Calculated properties

Calculations on an In atom (neighbours O at 2.07, 2.09, 2.19, 2.20 and 2.21 Å; nearest metal In at 3.23 Å; 2.36 Å from the defect) at an O vacancy (charge +2; the missing O was bonded to 1 In, 2 Ga and 1 Zn; nearest metals Ga at 2.3 Å, In at 2.4 Å, Ga at 2.5 Å, Ga at 2.8 Å and Zn at 2.9 Å) in InGaZnO4 in the amorphous state with LAK ΔSCF on r2SCAN geometries (remark: not checked against measurements; a learned potential made the glass; without the cell's charged background, about 0.2 eV higher per unit of positive charge) yield an In 3d XPS binding energy shift vs. the mean over In atoms in the defect-free film of 0.50 eV.
Calculations on an In atom (with a share of the trapped electrons; neighbours O at 2.14 and 2.20 Å; nearest metal Zn at 2.62 Å; 3.81 Å from the defect) at an O vacancy holding one H (charge -1; as H on metal; the missing O was bonded to 1 Ga and 2 Zn; nearest metals Ga at 1.9 Å, Zn at 2.0 Å, Zn at 2.5 Å, Zn at 3.5 Å and Zn at 3.6 Å) in amorphous multicomponent oxide with In, Ga and Zn cations in a mole ratio of 1:1:4 with LAK ΔSCF on r2SCAN geometries (remark: not checked against measurements; a learned potential made the glass; metals trap two of the electrons, and in HSE06 such forms are almost never as stable as charge +1; includes a lasting rearrangement of the glass; without the cell's charged background, about 0.2 eV higher per unit of positive charge) yield an In 3d XPS binding energy shift vs. the mean over In atoms in the defect-free film of -0.01 eV.
With r2SCAN ΔSCF, we obtain for an In atom (with a share of the trapped electrons; neighbours O at 2.08, 2.14, 2.19 and 2.21 Å; nearest metal In at 2.93 Å; 2.53 Å from the defect) at interstitial H (charge -1; as a hydroxyl; nearest metals Ga at 2.3 Å, In at 2.5 Å, In at 2.7 Å, In at 2.7 Å and In at 2.9 Å) in amorphous ternary oxide containing indium and gallium in a mole ratio of 1 to 1 (remark: not checked against measurements; a learned potential made the glass; metals trap two of the electrons, and in HSE06 such forms are almost never as stable as charge +1; without the cell's charged background, about 0.2 eV higher per unit of positive charge) an In 3d XPS binding energy shift vs. the mean over In atoms in the defect-free film of -0.45 eV.
With r2SCAN ΔSCF, we obtain for an In atom (with a share of the trapped electrons; neighbours O at 2.06, 2.13, 2.23 and 2.27 Å; nearest metal In at 2.71 Å; 2.03 Å from the defect) at an O vacancy holding one H (charge -1; as H on metal; the missing O was bonded to 2 In and 1 Ga; nearest metals In at 2.0 Å, In at 2.0 Å, In at 3.4 Å, In at 3.4 Å and In at 3.5 Å) in amorphous ternary oxide containing indium and gallium in a mole ratio of 3 to 1 (remark: not checked against measurements; a learned potential made the glass; metals trap two of the electrons, and in HSE06 such forms are almost never as stable as charge +1; without the cell's charged background, about 0.2 eV higher per unit of positive charge) an In 3d XPS binding energy shift vs. the mean over In atoms in the defect-free film of -0.25 eV.
Calculations on an In atom (neighbours O at 2.16, 2.20, 2.24, 2.24 and 2.27 Å; H at 1.90 Å; nearest metal In at 3.27 Å; 1.9 Å from the defect) at an O vacancy holding two H (charge +2; as one H on metal and a hydroxyl; the missing O was bonded to 4 In; nearest metals In at 2.1 Å, In at 2.2 Å, In at 2.3 Å, In at 2.6 Å and In at 3.6 Å) in amorphous ternary oxide containing indium and gallium in a mole ratio of 2 to 1 with r2SCAN ΔSCF (remark: not checked against measurements; a learned potential made the glass; without the cell's charged background, about 0.2 eV higher per unit of positive charge) yield an In 3d XPS binding energy shift vs. the mean over In atoms in the defect-free film of 0.09 eV.
Calculations on an In atom (with a share of the trapped electrons; neighbours O at 2.10, 2.12, 2.18 and 2.30 Å; nearest metal In at 2.87 Å; 5.38 Å from the defect) at interstitial H (charge -1; as a hydroxyl; nearest metals In at 2.6 Å, In at 2.7 Å, In at 3.0 Å, In at 3.1 Å and In at 3.2 Å) in In2O3 in the amorphous state with HSE06 ΔSCF on r2SCAN geometries (remark: not checked against measurements; a learned potential made the glass; it may ionize in a larger cell; metals trap two of the electrons, and in HSE06 such forms are almost never as stable as charge +1; includes a lasting rearrangement of the glass; without the cell's charged background, about 0.2 eV higher per unit of positive charge) yield an In 3d XPS binding energy shift vs. the mean over In atoms in the defect-free film of -0.42 eV.
With r2SCAN ΔSCF, we obtain for an In atom (neighbours O at 2.11, 2.17, 2.17, 2.20 and 2.32 Å; H at 1.88 Å; nearest metal Ga at 3.11 Å; 1.88 Å from the defect) at interstitial H (charge -1; as H on metal; nearest metals In at 1.9 Å, In at 2.1 Å, Ga at 2.2 Å, Zn at 3.0 Å and Zn at 3.1 Å) in amorphous multicomponent oxide with In, Ga and Zn cations in a mole ratio of 5:1:3 (remark: not checked against measurements; a learned potential made the glass; usually not the lowest form at this charge; without the cell's charged background, about 0.2 eV higher per unit of positive charge) an In 3d XPS binding energy shift vs. the mean over In atoms in the defect-free film of -0.17 eV.
Calculations on an In atom (neighbours O at 2.07, 2.14, 2.20 and 2.21 Å; H at 1.81 Å; nearest metal Zn at 2.94 Å; 1.81 Å from the defect) at interstitial H (charge -1; as H on metal; nearest metals In at 1.8 Å, Zn at 2.3 Å, Zn at 2.6 Å, Zn at 2.7 Å and In at 3.2 Å) in amorphous ternary oxide containing indium and zinc in a mole ratio of 1 to 1 with LAK ΔSCF on r2SCAN geometries (remark: not checked against measurements; a learned potential made the glass; usually not the lowest form at this charge; without the cell's charged background, about 0.2 eV higher per unit of positive charge) yield an In 3d XPS binding energy shift vs. the mean over In atoms in the defect-free film of -0.47 eV.
With LAK ΔSCF on r2SCAN geometries, we obtain for an In atom (neighbours O at 2.14, 2.16, 2.17 and 2.27 Å; H at 1.79 Å; nearest metal Ga at 2.98 Å; 1.79 Å from the defect) at an O vacancy holding two H (charge +2; as one H on metal and a hydroxyl; the missing O was bonded to 2 In and 1 Zn; nearest metals In at 1.9 Å, Zn at 2.3 Å, In at 2.6 Å, Ga at 2.9 Å and Ga at 3.3 Å) in amorphous In-Ga-Zn oxide (In:Ga:Zn = 3:2:1) (remark: not checked against measurements; a learned potential made the glass; without the cell's charged background, about 0.2 eV higher per unit of positive charge) an In 3d XPS binding energy shift vs. the mean over In atoms in the defect-free film of 0.59 eV.
Calculations on an In atom (with a share of the trapped electrons; neighbours O at 2.10, 2.10, 2.12 and 2.13 Å; nearest metal In at 2.93 Å; 2.44 Å from the defect) at an O vacancy (charge 0; the missing O was bonded to 2 In and 1 Ga; nearest metals In at 2.0 Å, In at 2.4 Å, Ga at 2.6 Å, Zn at 3.1 Å and In at 3.8 Å) in amorphous multicomponent oxide with In, Ga and Zn cations in a mole ratio of 1:1:2 with LAK ΔSCF on r2SCAN geometries (remark: not checked against measurements; a learned potential made the glass) yield an In 3d XPS binding energy shift vs. the mean over In atoms in the defect-free film of -0.82 eV.
With PBEsol ΔSCF on HSE06 geometries, we obtain for an In atom (bonded to 4 O at 2.07 to 2.25 Å; 2.3 Å from the defect's centre; 5.9 Å into the amorphous InGaZnO4 from the interface) at an O vacancy (charge +2; 6.4 Å into the amorphous InGaZnO4 from the interface) in a stack of amorphous Al2O3 on an amorphous InGaZnO4 substrate (remark: atoms' shifts narrowly missed their lab check; one small model of the interface; includes a wider rearrangement of the stack; atoms move off their sites; the defect has rebonded away from its first site) an In 3d chemical shift from the average binding energy in the bulk-like region of the amorphous InGaZnO4 in the absence of the defect of 0.74 eV, an initial-state In 3d CLS vs. the mean line of the defect-free a-InGaZnO4 interior of 0.84 eV and an In 3d CLS, screening part (ref. mean line inside defect-free a-InGaZnO4) of -0.10 eV.
With LAK ΔSCF on r2SCAN geometries, we obtain for an In atom (neighbours O at 2.10, 2.11, 2.11 and 2.22 Å; H at 1.97 Å; nearest metal In at 3.24 Å; 1.97 Å from the defect) at an O vacancy holding one H (charge -1; as H on metal; the missing O was bonded to 3 In; nearest metals In at 2.1 Å, In at 2.2 Å, In at 2.4 Å, Ga at 2.9 Å and In at 3.5 Å) in amorphous In-Ga-Zn oxide (In:Ga:Zn = 10:1:1) (remark: not checked against measurements; a learned potential made the glass; it may ionize in a larger cell; metals trap two of the electrons, and in HSE06 such forms are almost never as stable as charge +1; includes a lasting rearrangement of the glass; without the cell's charged background, about 0.2 eV higher per unit of positive charge) an In 3d XPS binding energy shift vs. the mean over In atoms in the defect-free film of 0.06 eV.